| crystal | symmetry | system | theory | remark | total magnetic moment per atom [μB/atom] |
|---|---|---|---|---|---|
| FeNiO₂ | P3m1, no. 156 | -3.6% isotropic strain within the (0001) plane | DFT (PBE) | doubtful | 1.15 |
| CoPd₂Pt | Cm, no. 8 | - | revPBE | - | 0.74 |